Computed values

## K4H3F (space group I4/mmm), (100) surface, 8.2 Å film
HSE06 hybrid DFT results
film thickness t from the outermost nuclear positions: 5.660 Å
min. internuclear distance: 2.679 Å

## IrAlO4 (space group Cmmm), (100) surface, 6.2 Å film
r2SCAN meta-GGA results
film thickness t from the outermost nuclear positions: 5.627 Å
min. internuclear distance: 1.739 Å

## BaMgH4 (space group Cmcm), (110) surface, 11.8 Å film
HSE06 hybrid DFT results
film thickness t from the outermost nuclear positions: 10.98 Å
min. internuclear distance: 1.856 Å

## KBH4 (space group P42/nmc), (001) surface, 16.3 Å film
HSE06 hybrid DFT results
film thickness t from the outermost nuclear positions: 14.63 Å
min. internuclear distance: 1.224 Å

## Ce2 Cu2 Mg1 (100) (space group P4/mbm), d_slab = 3.9 Å
GGA-PBEsol results
remark: doubtful
film thickness t from the outermost nuclear positions: 2.567 Å

## Ca1 H4 K1 Rb1 (100) (space group I4mm), d_slab = 8.8 Å
HSE06 hybrid DFT results
film thickness t from the outermost nuclear positions: 6.953 Å
min. internuclear distance: 2.200 Å

## Ca1 F4 H2 (010) (space group Fddd), d_slab = 5.0 Å
HSE06 hybrid DFT results
film thickness t from the outermost nuclear positions: 3.908 Å
min. internuclear distance: 1.015 Å

## H1 K1 Se3 (001) (space group P-1), d_slab = 18.9 Å
GGA-PBEsol results
film thickness t from the outermost nuclear positions: 17.89 Å
min. internuclear distance: 1.488 Å